Calculated properties

Sc₃BiSb₂ (Immm) by r²SCAN => bulk modulus B_0 68 GPa
Na₂CdBr₄ (Pbam) by r2SCAN+rVV10 => bulk modulus B_0 26 GPa
LaSb₃Te₇Se₂ (R3m) by r²SCAN => bulk modulus B_0 21 GPa
TcGe₂ (I4/mmm) by GGA-PBEsol => bulk modulus B_0 174 GPa
SnTaS₂ (P6₃/mmc) by r²SCAN => bulk modulus B_0 79 GPa
Mg5SnO4(BO3)2 (P2/m) by r²SCAN => bulk modulus B_0 148 GPa
La6RhO12 (R-3) by r²SCAN => bulk modulus B_0 127 GPa
CsSnBi (Imm2) by r²SCAN => bulk modulus B_0 11 GPa